Calculations on the elementary step SiH₂F* → SiHF* + H* over the silicon-terminated (021) facet of C49-phase TiSi₂ (axis convention a < c < b) with r²SCAN+rVV10//rev-vdW-DF2 (remark: the same calculation in rev-vdW-DF2 missed its lab check; the surface itself rearranges) yield an activation barrier from the adsorbed reactant of 0.44 eV.
With optB88-vdW//rev-vdW-DF2, we obtain for SiCl₃CH₃* → SiCl₂CH₃* + Cl* on the Si-terminated NiSi₂(111) surface (remark: the same calculation in rev-vdW-DF2 missed its lab check) an activation barrier from the adsorbed reactant of 0.65 eV and an energy of the transition state relative to the gas-phase reactant of 0.12 eV.